DFT results

| formula | space group | system | method | cell parameter a [Å] | lattice parameter c [Å] | density [g/cm^3] | average distance from each atom to its closest neighbor [Å] | shortest Sc–neighbor distance in the first coordination shell [Å] | maximum distance from Sc to its first-shell neighbors [Å] |
|---|---|---|---|---|---|---|---|---|---|
| tetragonal ordered Sc0.5Al0.5N | P4/mmm | under 1.5 GPa pressure | HSE06 | 3.037 | 4.303 | 4.181 | 2.148 | 2.148 | 2.152 |